Calculated properties

Q: What does PBEsol give for Cd incorporated on the Ga sublattice in Ca3Mg2Ga (space group C2/m, no. 12) (1 out of 6)?
A: The ΔE_sub is 0.18 eV.

Task: estimate the r2SCAN result for Al substituting for Cr (site 2 of 2) in Cu2Cr3TaS8 (space group P2/m) (1 in 6) (remark: not the ground state; doubtful: it includes the strain energy of another functional's geometry).
Answer: ΔE_sub -0.22 eV

Q: What does HSE06 give for Si incorporated on the Se sublattice (site 1 of 2) in 4Hb-TaSe2 (1 out of 24) (remark: doubtful: it includes the strain energy of another functional's geometry)?
A: The ΔE_sub is 2.44 eV.

Task: estimate the optB88-vdW result for Sb incorporated on the Se sublattice (3-fold site) in In2ZrSe3 (space group P21/m, no. 11) (1 out of 12).
Answer: ΔE_sub 2.01 eV

Task: estimate the r2SCAN result for Ga incorporated on the Zn sublattice (site 2 of 2) in Zn3Ta2O8 (space group C2/c, no. 15) (1 out of 6).
Answer: ΔE_sub 1.38 eV

Task: estimate the r2SCAN+rVV10 result for Cd incorporated on the In sublattice in In2MnTeO8 (space group Cmmm, no. 65) (1 out of 4).
Answer: ΔE_sub 3.10 eV

Q: What does PBEsol give for La substituting for Y (next to 2 Al, 10 Y and 1 Zn) in Y8ZnAl2 (space group P-1) (1 in 24)?
A: The ΔE_sub is 0.06 eV.

Q: What does MACE-MPA-0 (machine-learned potential) give for Li substituting for Pt in L12 Pt3Ag (space group Pm-3m) (1 in 24)?
A: The ΔE_sub is -1.22 eV.